Calculated properties

TASK on r2SCAN geometries run on InP (F-43m) with Be replacing 3.7% of the In atoms (7.3×10²⁰ cm⁻³), periodic dopant array, charge state q = 0, cell fixed to the undoped r2SCAN+rVV10 lattice, no SOC (remark: not checked against measurements) finished: penetration of the Fermi level into the valence band = 0.195 eV, conduction band edge energy measured from the Fermi level = 2.017 eV
rev-vdW-DF2//r2SCAN+rVV10 run on Ru(0001), with a quarter layer of O in hcp hollows (2×2), reaction SiMe3(NMe2) → SiMe3* + NMe2* (dissociative adsorption), 1.01 nm² cell (remark: not checked against measurements) finished: adsorption energy before reaction (negative if bound) = -1.02 eV, energy change on going from the separated reactants to the product = -1.43 eV, product energy referenced to the separated reactants, at the energetically preferred site found = -1.83 eV
r2SCAN+rVV10 run on Te-substituted Hf₀.₅Zr₀.₅O₂ with the tetragonal P42/nmc structure and an Te cation fraction of 12.5%, cell and ions relaxed to zero stress, single Hf₁₄Zr₁₄Te₄O₆₄ SQS cell (remark: the tetragonal cell is distorted, and is tetragonal only on average) finished: V per cation = 34.39 Å3
PBEsol ΔSCF on r2SCAN+rVV10 geometries run on pristine Mo(110), surface Mo atom (bonded to 10 Mo, and to Cl of the adsorbate; 0.1 Å above the adsorbate-free surface's top heavy atom; one of 2 alike) beside intact adsorbed Si(nPr)Cl3, at a coverage of 0.89/nm² (remark: its lab check passed, but had no case like this; at best metastable, as a reacted form is lower) finished: Mo 3d5/2 core-level binding energy (CLBE, Fermi-level reference, aligned to one measured peak) = 227.73 eV, ΔEB(Mo 3d5/2) relative to the substrate line = -0.16 eV
CCSD(T)//ωB97X-D3(BJ) run on gas-phase dissociative electron attachment e⁻ + BMe2(O2CH) → BMe2⁻ + O2CH (remark: not checked against measurements) finished: thermochemical threshold at 0 K = 5.65 eV
r2SCAN+rVV10 run on polar orthorhombic (Pca21) HfO2 with N on 3.12% of the anion sites and compensating vacancies on 1.56% of the O sites, stress-free, Hf32O61N2 cell, uniform polarization reversal with oxygen crossing the cation planes, through Pbcm finished: mean anion displacement between the two polarization states, relative to the cations = 0.700 angstrom, mean effective charge of an anion over its switching displacement = -2.03 e
GGA-PBEsol run on fcc Ag, substitutional Li atom (remark: this method missed its lab check) finished: principal value of the isotropic elastic dipole tensor, P (positive = expansive) = -1.6 eV
r²SCAN run on bixbyite Y₂O₃, Ti replacing Y, substitutional site 8a, coordination number 6 with O ligands, mean bond length at the site 2.28 Å (remark: this charge state isn't settled; may be far off, from a poor partition) finished: QTAIM charge of the Ti atom with the defect in the -2 charge state = 2.00 e